formula, space group, system, method, remark, result, expt.
Si–Ge bond cleavage in SiH(GeH₃)F-GeH₃ (a cluster model of SiGe) by OH⁻ in aqueous solution, -, "extra explicit waters: 3, etchant: 1 M, mechanism: associative", ωB97M-V/SMD//B3LYP-D4, this method missed its lab check, "electronic energy of the entrance-channel complex relative to the separated-reactant asymptote -26.1 kJ/mol; electronic energy ΔE of transition state 1 (2 hydrogen transfers and Si–O bond formation) referenced to the free reactants -24.3 kJ/mol; electronic energy of INT1 (adduct) relative to the isolated reactants -100.3 kJ/mol; electronic energy of the second transition state (Si–Ge bond breaking) with respect to the isolated reactants -89.4 kJ/mol; ΔEel(separated reactants → IM2, bond broken and new group on the central atom) -93.3 kJ/mol; electronic energy change from the separated reactants to transition state 3 (hydrogen transfer) -69.1 kJ/mol", -
orthorhombic strontium stannate, Pnma, -, HSE06 on r²SCAN+rVV10 geometries, -, calculated energy gap 3.63 eV, "optical gap 3.88 eV (298 K, direct allowed transition, undoped, UV-visible absorption)"
W(110) + 10.6 H/nm² (adsorbed on the bare surface), -, "reaction 1/2 H2(g) → H(surface), 0.85 nm^2 surface supercell", r²SCAN+rVV10, this method missed its lab check, "mean ΔE_rxn from zero up to this coverage -0.85 eV; avg. reaction energy, initial coverage 7.1 nm⁻², final coverage as stated -0.83 eV", -
gas-phase reaction MoCp2 + HOSiH2OSiH2OH → MoH(OSiH2OSiH2OH)Cp2, -, second reactant: a molecular model of a pair of neighbouring silanols; surface modeled: silica, ωB97X-D3(BJ), -, 298 K reaction entropy at 1 bar -225.8 J/(mol K); ΣZPE(products) − ΣZPE(reactants) 10.8 kJ/mol, -
step in which adsorbed Al(CH₃)₂BrCl and adsorbed TaBr₄ react to give adsorbed Ta(CH₃)Br₄ and adsorbed Al(CH₃)BrCl on Al-terminated Al₃Ta(110), -, -, RPBE//rev-vdW-DF2, this method puts whole depositions too far uphill, ΔE of reaction with adsorbates at infinite separation 0.71 eV, -
extra H atom at an interstitial site near the amorphous HfO₂/amorphous In₂O₃ interface, -, "host a-HfO₂, depth from interface 2: 0.5 Å, bonded neighbors: 1 O at q = +1, 2 In at q = -1, Fermi level: VBM of a-In₂O₃, reservoir: H₂ molecules", HSE06 hybrid DFT, one site in one model; not checked against measurements, "formation energy, charge state 0 2.59 eV", -
pristine Ru(0001), -, "ordered monolayer of the thiol C11H25NS (R-SH → RS* + ½ H2, R = 11-aminoundecyl), grafting density 4.54 molecules/nm², 2 per simulation cell", rev-vdW-DF2, not checked against measurements, "ΔE_rxn per molecule (vs uncoated surface + gas, negative if favourable) -3.12 eV; ΔE_rxn per unit area (vs uncoated surface + gas, negative if exothermic) -14.2 eV/nm²; Φ_bare 5.34 eV", -
zinc-blende silicon carbide, -, "Zn at the Si position, 1×10^20 uncharged defects per cm³, each with 2 unpaired electrons", r²SCAN + T-matrix and Boltzmann transport, "this method missed its lab check; leaves out scattering by the defect's spin or reorientation; may not be converged in the phonon mesh; rough, as its spin state depends on the k-points", lattice thermal conductivity at room temperature with defect scattering from the mass difference only 288 W/(m·K); lattice thermal conductivity κL at room temperature including only the force-constant perturbation of the defect 214 W/(m·K), -